When KNa2RhF8 (P2/m) is calculated with DFT (r2SCAN), the formation energy is -2.29 eV per atom.
When SrNi6Ga12 (R-3m) is calculated with DFT (r2SCAN), the mean Bader basin volume (Sr) is 19.2 Å³, the mean Bader basin volume (Ni) is 14.1 Å³ and the mean Bader basin volume (Ga) is 15.5 Å³.